First-principles data

At the r2SCAN+rVV10 level, rhombohedral CrHf3Se8 (R-3m, No. 166) (temperature: 600 K) shows an upper cut-off frequency enclosing 50% of the integrated spectral thermal conductivity κ(ω) for 100 nm grains of 37 cm^-1 and an upper cut-off frequency enclosing 90% of the integrated spectral thermal conductivity κ(ω) for 100 nm grains of 75 cm^-1.